Computed values

compound & symmetry & system & theory & remark & result & measured \\
\hline
Au$_{2}$GeO$_{2}$ & C2/c & - & PBEsol & - & ρ$_{calc}$ 10.61 g/cm3; mean nearest-neighbour distance 2.011 angstrom; unit-cell parameter a 8.020 angstrom; unit-cell parameter b 8.954 angstrom; c-axis length 5.614 angstrom; conventional-cell β 129.3 deg & - \\
MgPb$_{3}$ZnTe$_{5}$ & Cm & - & PBEsol & - & ρ$_{calc}$ 7.189 g/cm3; mean nearest-neighbour distance 2.845 angstrom; unit-cell parameter a 15.07 angstrom; unit-cell parameter b 4.439 angstrom; c-axis length 11.16 angstrom; conventional-cell β 123.4 deg & - \\
Ga7AlSb8 & P3m1 & - & PBEsol & - & ρ$_{calc}$ 5.396 g/cm3; mean nearest-neighbour distance 2.647 angstrom; unit-cell parameter a 4.315 angstrom; c-axis length 28.43 angstrom; mean distance between the antimony site and the 4 closest atoms 2.650 angstrom & - \\
2H-CuGaO$_{2}$ & - & - & PBE & - & ρ$_{calc}$ 6.000 g/cm3; mean nearest-neighbour distance 1.910 angstrom; unit-cell parameter a 3.022 angstrom; c-axis length 11.57 angstrom; mean distance between the copper site and the 2 closest atoms 1.873 angstrom & CuGaO2 (R-3m): density = 6.034 g/cm³ (X-ray) \\
InBPSb & Pmm2 & - & PBEsol & - & ρ$_{calc}$ 5.477 g/cm3; mean nearest-neighbour distance 2.198 angstrom; unit-cell parameter a 3.241 angstrom; unit-cell parameter b 3.981 angstrom; c-axis length 6.541 angstrom; mean distance between the boron site and the 4 closest atoms 2.147 angstrom & - \\
In$_{2}$AlGaAs$_{3}$Sb & Amm2 & Amm2 site ordering, fraction of unlike pairs = 100% & PBEsol & - & ρ$_{calc}$ 5.210 g/cm3; mean nearest-neighbour distance 2.542 angstrom; unit-cell parameter a 8.456 angstrom; unit-cell parameter b 8.475 angstrom; c-axis length 11.97 angstrom & - \\
AgH4SbO4 & P2/m & - & PBE+D3(BJ) & - & ρ$_{calc}$ 4.561 g/cm3; mean nearest-neighbour distance 1.259 angstrom; unit-cell parameter a 4.534 angstrom; unit-cell parameter b 3.676 angstrom; c-axis length 6.502 angstrom; conventional-cell β 90.63 deg & - \\
In$_{2}$Ga$_{2}$N$_{3}$F$_{3}$ & R3 & - & LDA & - & ρ$_{calc}$ 5.913 g/cm3; mean nearest-neighbour distance 1.959 angstrom; unit-cell parameter a 5.472 angstrom; c-axis length 15.21 angstrom; mean distance between the nitrogen site and the 4 closest atoms 2.026 angstrom & - \\
CuSbSe$_{2}$ & P3m1 & - & PBEsol & doubtful & ρ$_{calc}$ 5.683 g/cm3; unit-cell parameter a 3.984 angstrom & - \\
LaYFe2O6 & P4/mmm & - & PBE & - & ρ$_{calc}$ 6.469 g/cm3; mean nearest-neighbour distance 2.067 angstrom; unit-cell parameter a 5.412 angstrom; c-axis length 3.817 angstrom; mean distance between the iron site and the 6 closest atoms 1.912 angstrom & - \\
Ba$_{2}$NbSnO$_{6}$ & P4/mmm & - & PBEsol & - & ρ$_{calc}$ 6.755 g/cm3; mean nearest-neighbour distance 2.212 angstrom; unit-cell parameter a 4.147 angstrom; c-axis length 8.323 angstrom; mean distance between the niobium site and the 6 closest atoms 2.036 angstrom & - \\
TaMn & Cmmm & - & PBE & - & ρ$_{calc}$ 13.30 g/cm3; mean nearest-neighbour distance 2.569 angstrom; unit-cell parameter a 3.188 angstrom; unit-cell parameter b 4.587 angstrom; c-axis length 4.029 angstrom; mean distance between the tantalum site and the 14 closest atoms 2.859 angstrom & - \\
Sc3AlN4 & P-43m & -0.75% uniaxial strain along [110] & r2SCAN & - & ρ$_{calc}$ 3.371 g/cm3; mean nearest-neighbour distance 1.999 angstrom; shortest Sc–neighbor distance in the first coordination shell 2.096 angstrom; longest center-to-vertex distance in the Sc coordination polyhedron 2.103 angstrom; mean lateral strain ε$_{lat}$ 0.253 % & - \\
W$_{2}$MoSnS$_{8}$ & P-6m2 & - & PBE+D3(BJ) & - & ρ$_{calc}$ 6.308 g/cm3; mean nearest-neighbour distance 2.449 angstrom; unit-cell parameter a 3.256 angstrom; c-axis length 24.05 angstrom; mean distance between the tin site and the 6 closest atoms 2.511 angstrom & - \\
ZrSSe & P3m1 & - & PBE+D3(BJ) & - & ρ$_{calc}$ 4.850 g/cm3; mean nearest-neighbour distance 2.598 angstrom; unit-cell parameter a 3.685 angstrom; c-axis length 5.886 angstrom; mean distance between the zirconium site and the 6 closest atoms 2.622 angstrom & - \\
Zr$_{3}$VTi$_{4}$Si$_{8}$ & Pmm2 & - & PBE & - & ρ$_{calc}$ 4.817 g/cm3; mean nearest-neighbour distance 2.608 angstrom; unit-cell parameter a 3.720 angstrom; unit-cell parameter b 7.443 angstrom; c-axis length 9.223 angstrom; mean distance between the vanadium site and the 12 closest atoms 2.786 angstrom & - \\
Mg$_{2}$HgZnO$_{4}$ & P4mm & - & PBE & - & ρ$_{calc}$ 6.666 g/cm3; mean nearest-neighbour distance 2.077 angstrom; unit-cell parameter a 3.011 angstrom; c-axis length 10.40 angstrom; mean distance between the mercury site and the 6 closest atoms 2.460 angstrom & - \\
InBi & F-43m & - & PBEsol & - & ρ$_{calc}$ 7.080 g/cm3; mean nearest-neighbour distance 2.911 angstrom; unit-cell parameter a 6.722 angstrom; shortest Bi–X distance (X any atom) 2.911 angstrom & - \\
Hf4CN2 & Cccm & - & PBEsol & - & ρ$_{calc}$ 13.49 g/cm3; mean nearest-neighbour distance 2.220 angstrom; unit-cell parameter a 6.389 angstrom; unit-cell parameter b 9.092 angstrom; c-axis length 6.391 angstrom & - \\
rutile VO2 & P42/mnm & - & LDA & - & ρ$_{calc}$ 4.921 g/cm3; mean nearest-neighbour distance 1.884 angstrom; unit-cell parameter a 4.533 angstrom; c-axis length 2.723 angstrom; mean distance between the vanadium site and the 6 closest atoms 1.891 angstrom & density = 4.65 g/cm³ (tetragonal, theoretical density), a = 4.53, c = 2.869 Å (rutile, tetragonal high-temperature phase) \\
Zn$_{3}$Se$_{2}$S & Cmc2$_{1}$ & - & r2SCAN & - & ρ$_{calc}$ 4.929 g/cm3; mean nearest-neighbour distance 2.377 angstrom; unit-cell parameter a 11.81 angstrom; unit-cell parameter b 6.816 angstrom; c-axis length 6.463 angstrom; mean distance between the selenium site and the 4 closest atoms 2.453 angstrom & - \\
CdSnPBi & R3m & - & PBEsol & - & ρ$_{calc}$ 6.379 g/cm3; mean nearest-neighbour distance 2.615 angstrom; unit-cell parameter a 4.407 angstrom; c-axis length 21.88 angstrom; mean distance between the bismuth site and the 4 closest atoms 2.949 angstrom & - \\
Ge$_{3}$As$_{4}$ & I-43d & - & r2SCAN & - & ρ$_{calc}$ 5.298 g/cm3; mean nearest-neighbour distance 2.474 angstrom; unit-cell parameter a 8.658 angstrom; shortest Ge–X distance (X any atom) 2.474 angstrom & - \\
Ni2Zn2PAs & P4mm & - & PBEsol & - & ρ$_{calc}$ 7.485 g/cm3; mean nearest-neighbour distance 2.350 angstrom; unit-cell parameter a 3.430 angstrom; c-axis length 6.674 angstrom; mean distance between the phosphorus site and the 5 closest atoms 2.453 angstrom & - \\